First-principles data

Formula & Space group & System & Method & d$_{min}$(C-B) [Å] & Distance from C to the nearest ideal B lattice site (vacant) [Å] \\
\hline
TiB$_{2}$ & P6/mmm & C$_{i}$ defect, lowest-energy site, C coordinated by 2 B, host B pushed off lattice sites & r2SCAN meta-GGA & 1.36 & 0.87 \\